formula  space group  system  method  remark  result
triclinic Ir2Rh3Ni2  P-1  -  r2SCAN meta-GGA  -  V_zz at the Ir nucleus 3.08 ×10²¹ V/m²; asymmetry parameter of the electric field gradient at Ir 0.17
half-Heusler ZrCoSb  F-43m  -  revTPSS  -  formation energy from the elements -0.78 eV atom⁻¹
trigonal SiAs4Te7  P-3m1  mobile holes (h⁺)  HSE06+SOC  -  peak thermoelectric power factor per relaxation time at room temperature 30 ×10¹⁰ W/(m K² s); peak thermoelectric power factor per relaxation time at 600 K 34 ×10¹⁰ W/(m K² s)
tetragonal ZnIrGe  P4/nmm  193Ir Mössbauer spectrum  r2SCAN meta-GGA  -  Ir Mössbauer ΔE_Q 0.42 mm/s; V_zz at the Ir nucleus 2.74 ×10²¹ V/m²; asymmetry parameter of the electric field gradient at Ir 0.00
trigonal BiRbCsF6  P-31c  -  r2SCAN meta-GGA  -  electron effective mass m* 28.00 m0
tetragonal Ir2CrTi3  P4/mmm  -  r2SCAN meta-GGA  -  magnetic ordering (Curie) temperature 377 K
Cu2MgMnS4  I-42m  -  r2SCAN meta-GGA  -  per-axis rms displacement of Cu atoms from equilibrium at 298 K 0.127 angstrom; per-axis rms displacement of Mg atoms from equilibrium at 298 K 0.127 angstrom; per-axis rms displacement of Mn atoms from equilibrium at 298 K 0.111 angstrom; per-axis rms displacement of S atoms from equilibrium at 298 K 0.115 angstrom
monoclinic ordered Cs1.5Rb0.5AuBi  Pm  -  r2SCAN+rVV10  -  Au quadrupolar coupling constant C_Q (absolute value) 610 MHz; highest pure quadrupole resonance frequency of gold 307 MHz
orthorhombic Co3Fe2Si  Cmmm  -  r2SCAN+SOC  -  magnetocrystalline anisotropy constant 0.24 MJ/m³; MCA energy 0.020 meV per magnetic atom; μ₀H_a 0.33 T; κ (magnetic hardness) 0.30; theoretical limit of the magnetic energy product (BH)_max 401 kJ/m³
tetragonal AlIr2NbSr  I-4m2  -  r2SCAN meta-GGA  -  V_zz at the Ir nucleus 17.4 ×10²¹ V/m²; asymmetry parameter of the electric field gradient at Ir 0.94; Ir quadrupolar coupling constant C_Q (absolute value) 344 MHz; highest pure quadrupole resonance frequency of iridium 196 MHz
orthorhombic NiAgSbS3  P2_12_12_1  manganese at the nickel position (Mn_Ni), optimal growth conditions for forming the defect  r2SCAN with HSE06 band edges  further charges may be stable  defect formation energy E^f for a mid-gap Fermi level 0.61 eV
tetragonal Al2IrMgBa  P4/mmm  -  r2SCAN meta-GGA  -  V_zz at the Ir nucleus 4.42 ×10²¹ V/m²; asymmetry parameter of the electric field gradient at Ir 0.00; Ir quadrupolar coupling constant C_Q (absolute value) 87.2 MHz; highest pure quadrupole resonance frequency of iridium 43.6 MHz